Calculations on an F atom (bonded to Al of the surface; one of 2 alike) of reacted NF3 (split into NO (with O from the slab, with no bond to the surface) and 3 × F (on Al)) on a-Al2O3 with F coverage of 7.2 nm⁻² (at a coverage of 0.90/nm²) with r2SCAN+rVV10 (remark: one small patch, and a learned potential made the glass; the surface is metastable, as it has a lower form; other products may be lower) yield a fluorine–aluminum bond distance to the surface of 1.74 angstrom and a vertical position with respect to the top non-H surface atom prior to adsorption of -0.1 angstrom.